Simulation summary

N on O's site in amorphous In-Ga oxide (In:Ga = 1:5), at an O site originally bonded to Ga at 1.82 Å, Ga at 1.85 Å, In at 2.13 Å
functional: HSE06
remark: a learned potential made the glass; not checked against measurements, and a related check on crystals missed; one site in one model
transition level ε(+/-) measured from the VBM: 1.72 eV

gas-phase dissociation Al(EtCp)Me2 → Al(EtCp)Me + CH3
functional: B2GP-PLYP-D3(BJ)//ωB97X-D3(BJ)
remark: not checked against measurements
bond strength (BDE, 0 K): 3.23 eV